First-principles data

B1-phase GaN with Sb occupying 8.33% of cation sites, 0 GPa, Ga44Sb4N48 quasirandom supercell, single configuration; r2SCAN+rVV10 (remark: this method missed its lab check; a structure has almost no gap, so the k-mesh may be too coarse); energy relative to the wurtzite phase 811.4 meV per formula unit
AlN held in the flat h-BN-type structure with 25% cation substitution by scandium arranged as complete [0001] columns, Al36Sc12N48 cell at its equilibrium lattice parameters; r2SCAN+rVV10 (remark: not checked against measurements); energy relative to the wurtzite phase 137.1 meV per formula unit
Zn/Nb co-doped zinc-blende GaN (8.33% Zn and 4.17% Nb, as fractions of cation sites), 0 GPa, Ga42Zn4Nb2N48 quasirandom supercell, single configuration; r2SCAN+rVV10 (remark: not checked against measurements); energy relative to the wurtzite phase 48.9 meV per formula unit
Zn/Zr co-doped zinc-blende AlN (25% Zn and 25% Zr, as fractions of cation sites), 0 GPa, Al24Zn12Zr12N48 quasirandom supercell, single configuration; LDA (remark: not checked against measurements); energy relative to the wurtzite phase 59.3 meV per formula unit